Calculations on MnFe2Pt5 (No. 65) with DFT (r2SCAN) yield a plasma energy ħω_p of 2.49 eV, a √⟨v_F²⟩ of 2.57 ×10⁵ m/s, a resistivity–mean free path product (ρλ) of 22.7 ×10⁻¹⁶ Ω m², a minimum plasma frequency of 2.08 eV, a largest principal value of ω_p of 3.04 eV and a resistivity–mean free path product along the best axis of 16.0 ×10⁻¹⁶ Ω m².
Calculations on Ba3Ag2Zn (No. 62) with DFT (r2SCAN) yield a plasma energy ħω_p of 1.92 eV, a √⟨v_F²⟩ of 2.68 ×10⁵ m/s, a resistivity–mean free path product (ρλ) of 39.2 ×10⁻¹⁶ Ω m², a minimum plasma frequency of 1.57 eV, a largest principal value of ω_p of 2.43 eV and a resistivity–mean free path product along the best axis of 27.8 ×10⁻¹⁶ Ω m².
With DFT (r2SCAN), we obtain for SrRh2Ge2 (No. 139) a plasma energy ħω_p of 4.08 eV, a √⟨v_F²⟩ of 6.82 ×10⁵ m/s, a resistivity–mean free path product (ρλ) of 20.9 ×10⁻¹⁶ Ω m², a minimum plasma frequency of 3.58 eV, a largest principal value of ω_p of 4.94 eV and a resistivity–mean free path product along the best axis of 16.9 ×10⁻¹⁶ Ω m².
With DFT (r2SCAN), we obtain for NiIrCu2 (No. 99) a plasma energy ħω_p of 5.09 eV, a √⟨v_F²⟩ of 4.93 ×10⁵ m/s, a resistivity–mean free path product (ρλ) of 10.5 ×10⁻¹⁶ Ω m², a minimum plasma frequency of 4.27 eV, a largest principal value of ω_p of 5.45 eV and a resistivity–mean free path product along the best axis of 9.10 ×10⁻¹⁶ Ω m².
With DFT (r2SCAN), we obtain for Ca2CuAl4Ge2 (No. 139) a plasma energy ħω_p of 3.85 eV, a √⟨v_F²⟩ of 6.03 ×10⁵ m/s, a resistivity–mean free path product (ρλ) of 21.7 ×10⁻¹⁶ Ω m², a minimum plasma frequency of 2.65 eV, a largest principal value of ω_p of 4.33 eV and a resistivity–mean free path product along the best axis of 18.2 ×10⁻¹⁶ Ω m².
With DFT (r2SCAN), we obtain for Ba2Au5Ga4 (No. 69) a plasma energy ħω_p of 4.39 eV, a √⟨v_F²⟩ of 6.43 ×10⁵ m/s, a resistivity–mean free path product (ρλ) of 17.1 ×10⁻¹⁶ Ω m², a minimum plasma frequency of 3.39 eV, a largest principal value of ω_p of 5.32 eV and a resistivity–mean free path product along the best axis of 12.8 ×10⁻¹⁶ Ω m².
With DFT (r2SCAN), we obtain for Zr2TaRu5Si2 (No. 127) a plasma energy ħω_p of 2.59 eV, a √⟨v_F²⟩ of 3.06 ×10⁵ m/s, a resistivity–mean free path product (ρλ) of 24.0 ×10⁻¹⁶ Ω m², a minimum plasma frequency of 0.63 eV, a largest principal value of ω_p of 4.40 eV and a resistivity–mean free path product along the best axis of 8.50 ×10⁻¹⁶ Ω m².
Calculations on TaRu3Al2 (P4/mmm) with DFT (r2SCAN) yield a plasma energy ħω_p of 4.89 eV, a √⟨v_F²⟩ of 6.42 ×10⁵ m/s, a resistivity–mean free path product (ρλ) of 14.3 ×10⁻¹⁶ Ω m², a minimum plasma frequency of 4.61 eV, a largest principal value of ω_p of 5.02 eV and a resistivity–mean free path product along the best axis of 13.6 ×10⁻¹⁶ Ω m².
Calculations on GaAl11 (P6/mmm) with DFT (r2SCAN) yield a plasma energy ħω_p of 9.87 eV, a √⟨v_F²⟩ of 13.1 ×10⁵ m/s, a resistivity–mean free path product (ρλ) of 6.88 ×10⁻¹⁶ Ω m², a minimum plasma frequency of 9.73 eV, a largest principal value of ω_p of 9.93 eV and a resistivity–mean free path product along the best axis of 6.81 ×10⁻¹⁶ Ω m².
With r2SCAN+U, we obtain for Ba4Fe3O10 (No. 139) a plasma energy ħω_p of 2.31 eV, a √⟨v_F²⟩ of 4.80 ×10⁵ m/s, a resistivity–mean free path product (ρλ) of 50.6 ×10⁻¹⁶ Ω m², a minimum plasma frequency of 0.26 eV, a largest principal value of ω_p of 2.82 eV and a resistivity–mean free path product along the best axis of 34.2 ×10⁻¹⁶ Ω m².
Calculations on CaMg4Rh2 (No. 136) with DFT (r2SCAN) yield a plasma energy ħω_p of 4.48 eV, a √⟨v_F²⟩ of 6.71 ×10⁵ m/s, a resistivity–mean free path product (ρλ) of 17.5 ×10⁻¹⁶ Ω m², a minimum plasma frequency of 4.42 eV, a largest principal value of ω_p of 4.50 eV and a resistivity–mean free path product along the best axis of 17.3 ×10⁻¹⁶ Ω m².
With DFT (r2SCAN), we obtain for Pt5ZnAs (No. 123) a plasma energy ħω_p of 4.21 eV, a √⟨v_F²⟩ of 4.82 ×10⁵ m/s, a resistivity–mean free path product (ρλ) of 15.1 ×10⁻¹⁶ Ω m², a minimum plasma frequency of 4.13 eV, a largest principal value of ω_p of 4.25 eV and a resistivity–mean free path product along the best axis of 14.7 ×10⁻¹⁶ Ω m².
Calculations on MgNiIr2B (No. 123) with DFT (r2SCAN) yield a plasma energy ħω_p of 3.37 eV, a √⟨v_F²⟩ of 4.38 ×10⁵ m/s, a resistivity–mean free path product (ρλ) of 20.2 ×10⁻¹⁶ Ω m², a minimum plasma frequency of 3.20 eV, a largest principal value of ω_p of 3.45 eV and a resistivity–mean free path product along the best axis of 20.0 ×10⁻¹⁶ Ω m².
With DFT (r2SCAN), we obtain for Ta3W2Fe (P4/mmm) a plasma energy ħω_p of 4.93 eV, a √⟨v_F²⟩ of 5.59 ×10⁵ m/s, a resistivity–mean free path product (ρλ) of 12.3 ×10⁻¹⁶ Ω m², a minimum plasma frequency of 3.95 eV, a largest principal value of ω_p of 5.35 eV and a resistivity–mean free path product along the best axis of 10.4 ×10⁻¹⁶ Ω m².
Calculations on La2Ag2Sn (Immm) with DFT (r2SCAN) yield a plasma energy ħω_p of 3.13 eV, a √⟨v_F²⟩ of 3.61 ×10⁵ m/s, a resistivity–mean free path product (ρλ) of 19.5 ×10⁻¹⁶ Ω m², a minimum plasma frequency of 2.70 eV, a largest principal value of ω_p of 3.34 eV and a resistivity–mean free path product along the best axis of 16.6 ×10⁻¹⁶ Ω m².
With DFT (r2SCAN), we obtain for Ca3RhGa3 (No. 12) a plasma energy ħω_p of 2.83 eV, a √⟨v_F²⟩ of 3.47 ×10⁵ m/s, a resistivity–mean free path product (ρλ) of 23.0 ×10⁻¹⁶ Ω m², a minimum plasma frequency of 1.87 eV, a largest principal value of ω_p of 3.69 eV and a resistivity–mean free path product along the best axis of 14.5 ×10⁻¹⁶ Ω m².
Calculations on TaNb8 (No. 139) with DFT (r2SCAN) yield a plasma energy ħω_p of 7.82 eV, a √⟨v_F²⟩ of 5.54 ×10⁵ m/s, a resistivity–mean free path product (ρλ) of 4.80 ×10⁻¹⁶ Ω m², a minimum plasma frequency of 7.53 eV, a largest principal value of ω_p of 8.37 eV and a resistivity–mean free path product along the best axis of 4.14 ×10⁻¹⁶ Ω m².
Calculations on ScIn2F6 (No. 2) with DFT (r2SCAN) yield a plasma energy ħω_p of 2.93 eV, a √⟨v_F²⟩ of 9.54 ×10⁵ m/s, a resistivity–mean free path product (ρλ) of 54.5 ×10⁻¹⁶ Ω m², a minimum plasma frequency of 0.26 eV, a largest principal value of ω_p of 5.03 eV and a resistivity–mean free path product along the best axis of 18.5 ×10⁻¹⁶ Ω m².
Calculations on Dy4NiGa12 (Im-3m) with DFT (r2SCAN) yield a plasma energy ħω_p of 3.32 eV, a √⟨v_F²⟩ of 6.27 ×10⁵ m/s and a resistivity–mean free path product (ρλ) of 30.3 ×10⁻¹⁶ Ω m².
Calculations on NaTl3Sb2Te6 (No. 12) with r2SCAN+rVV10 yield a plasma energy ħω_p of 2.45 eV, a √⟨v_F²⟩ of 4.03 ×10⁵ m/s, a resistivity–mean free path product (ρλ) of 35.6 ×10⁻¹⁶ Ω m², a minimum plasma frequency of 2.10 eV, a largest principal value of ω_p of 2.82 eV and a resistivity–mean free path product along the best axis of 26.9 ×10⁻¹⁶ Ω m².
With DFT (r2SCAN), we obtain for Ti4CrIn3 (No. 123) a plasma energy ħω_p of 3.09 eV, a √⟨v_F²⟩ of 3.42 ×10⁵ m/s, a resistivity–mean free path product (ρλ) of 18.5 ×10⁻¹⁶ Ω m², a minimum plasma frequency of 1.72 eV, a largest principal value of ω_p of 3.59 eV and a resistivity–mean free path product along the best axis of 14.1 ×10⁻¹⁶ Ω m².
With DFT (r2SCAN), we obtain for Y5As3 (No. 193) a plasma energy ħω_p of 2.38 eV, a √⟨v_F²⟩ of 2.78 ×10⁵ m/s, a resistivity–mean free path product (ρλ) of 25.8 ×10⁻¹⁶ Ω m², a minimum plasma frequency of 2.13 eV, a largest principal value of ω_p of 2.82 eV and a resistivity–mean free path product along the best axis of 19.0 ×10⁻¹⁶ Ω m².
With DFT (r2SCAN), we obtain for IrPt2Cu (R-3m) a plasma energy ħω_p of 6.08 eV, a √⟨v_F²⟩ of 4.68 ×10⁵ m/s, a resistivity–mean free path product (ρλ) of 7.11 ×10⁻¹⁶ Ω m², a minimum plasma frequency of 4.18 eV, a largest principal value of ω_p of 6.83 eV and a resistivity–mean free path product along the best axis of 5.68 ×10⁻¹⁶ Ω m².
Calculations on FeCr2Te4 (No. 12) with DFT (r2SCAN) yield a plasma energy ħω_p of 1.76 eV, a √⟨v_F²⟩ of 3.07 ×10⁵ m/s, a resistivity–mean free path product (ρλ) of 64.4 ×10⁻¹⁶ Ω m², a minimum plasma frequency of 1.57 eV, a largest principal value of ω_p of 1.86 eV and a resistivity–mean free path product along the best axis of 51.0 ×10⁻¹⁶ Ω m².